Simulation summary

With HSE06, we obtain for the (010) face of Fe$_{4}$Co$_{3}$PtNi$_{2}$ in Amm2 (slab thickness = 7.2 Å) a calculated band gap of 0.00 eV.
Calculations on Ni$_{3}$AuSn$_{6}$ in R$\bar{3}$m with r2SCAN+rVV10 yield a volume per atom of 19.5 Å3/atom.
Calculations on cubic BaZrO$_{3}$ in Pm$\bar{3}$m with r2SCAN yield an a of 4.205 Å. Experimentally, it has a = 4.181 Å (cubic perovskite).
Calculations on a (001) film of FeNi2 (about 9 Å thick) with HSE06 yield a work function Φ of 4.23 eV.
With PBEsol, we obtain for the (100) surface of Ti2V3Si4 in P21/c (12.1 Å film) a calculated band gap of 0.00 eV.
With r2SCAN, we obtain for an Al-for-Pb substitution ($\mathrm{Al_{Pb}}$) in Pb$_{3}$Zn$_{3}$V$_{2}$TeO$_{14}$ in P321 (substituted fraction x = 1/6) a total spin magnetic moment of the cell of 1 Bohr magnetons and a largest atomic spin magnetic moment of 0.153 Bohr magnetons.
Calculations on the (110) face of ScZr$_{4}$Cu in P4/mmm (slab thickness = 6.7 Å) with HSE06 yield a calculated band gap of 0.00 eV.
Calculations on Na$_{3}$Ag$_{2}$AuC$_{6}$ in C2/m with rev-vdW-DF2 yield a m$_{e}$* of 0.34 m₀.
Calculations on ZrW$_{2}$O$_{8}$ in C2/c with MS0 yield a threshold energy for strong absorption (10 per micrometer) of 3.930 eV, a reflectivity R(λ = 589 nm) of 16.65 %, an optical constant n at 589 nm of 2.379, an imaginary part of the refractive index at 589 nm of 0.000, an optical constant n at 193 nm of 2.041 and an imaginary part of the refractive index at 193 nm of 1.229.
Calculations on the (010) surface of Ba2IrPdIn4 in Amm2 (6.8 Å film) with r2SCAN yield a density of states within about 0.2 eV of the Fermi energy of 0.421 states/eV per atom.
Calculations on a Ru-for-Fe substitution ($\mathrm{Ru_{Fe}}$) (site 2 of 2) in 6H-BaFeO$_{3}$ (substituted fraction x = 1/6) with r2SCAN yield a density of states within about 0.4 eV of the Fermi energy of 0.224 states/eV per atom, a spin polarization near the Fermi level of -86.73 %, a total spin magnetic moment of the cell of 20 Bohr magnetons and a largest atomic spin magnetic moment of 3.836 Bohr magnetons.
With HSE06, we obtain for AgAlClBr$_{3}$ in P1 (remark: doubtful: the cell may not be fully relaxed) an a of 6.189 Å, a cell length b of 6.289 Å, a c of 6.905 Å and a crystallographic density D$_{x}$ of 3.257 g/cm^3.